Ba2Zr2S5 (space group P4/mmm) by HSE06 hybrid DFT (remark: doubtful: it includes the strain energy of another functional's geometry) -> ΔH_f -1.9 eV/atom
ReO3-type scandium fluoride, uniaxially strained by -1% along [110] by DFT-LDA -> strain energy E_s 0.442 meV atom⁻¹, uniaxial stress (+ tensile, − compressive) -0.632 GPa